DD-r²SCANH with spin-orbit coupling predicts that BaSn2F6·H2O (P-1) has a calculated energy gap of 6.90 eV.
DD-RSH-CAM with spin-orbit coupling predicts that AlHSe (P42/mmc) has a calculated energy gap of 2.43 eV.